Calculated properties

We ran DD-PBE0 on HSE06 geometries on Mn substituting for Hf (Mn<sub>Hf</sub>) in HfZrO<sub>4</sub> (hafnium zirconate) (space group Pc, No. 7) (polar orthorhombic phase, Hf and Zr in alternate (001) planes, charge -1, spin 2, about C1 symmetry, nucleus: Zr with 7 O at 2.04 to 2.25 Å, 3.37 Å from the atom with the most spin) (remark: hardly checked against measurements for such a metal; the isotropic part lacks core polarization) and found that its axial hyperfine parameter b of ⁹¹Zr (defined by A∥ = a + 2b) is -0.28 MHz. We ran DFT (r2SCAN) on an O atom (bonded to 1 In and 3 Zn; 3.20 Å from the defect) at interstitial H (charge +1; as a hydroxyl; nearest metals Zn at 2.4 Å, In at 2.5 Å, In at 2.6 Å, In at 2.7 Å and In at 3.0 Å) in amorphous oxide with a metal composition of In:Ga:Zn = 5:1:6 (remark: not checked against measurements; a learned potential made the glass; the structure isn't a minimum in HSE06; without the cell's charged background, about 0.2 eV higher per unit of positive charge; with the core hole its sign may differ) and found that its initial-state ΔBE(O 1s) vs. the O mean in the defect-free film is -0.08 eV and its O 1s BE shift (initial state only, same atom, defective minus pristine) is 0.17 eV. We ran HSE06 ΔSCF on r2SCAN+rVV10 geometries on a V atom (in C4H13N2OV; bonded to 2 N and O, and to O of the surface) of the adsorbed product of the step O-V(NMe2)3* + H2O → O-V(NMe2)2(OH)* + HNMe2 (earlier: V(NMe2)4 binds at O-H and loses NMe2 as HNMe2) on α-cristobalite SiO2(101) with 4.9 single silanols per nm² (coverage 0.61 per nm²) (remark: not checked against measurements; the product may have lower forms; less sure, as electrons probably drifted into a level that the hole pulls down; about the mean of a spin-split line; less sure for a transition metal in a compound) and found that its V 2p3/2 core-level shift relative to V bonded to O and 3 Cl in gas-phase VOCl<sub>3</sub> is -4.06 eV. When vanadium substituting for Ga in monoclinic gallia (on the Ga site with 6 O neighbours at a mean 2.00 Å, net spin 0 μB at charge +2 and 1 μB at charge +1, in a metastable form at charge +2) is calculated with DFT (r2SCAN) (remark: the host also self-traps holes; such barriers missed their lab check, and real ones can be far lower), the ΔE<sub>b</sub> for hole capture, q = +1 (classical, from potential energy curves along the configuration coordinate) is 0.01 eV and the nonradiative hole capture barrier in the Marcus approximation, charge state +1 before capture is 0.02 eV.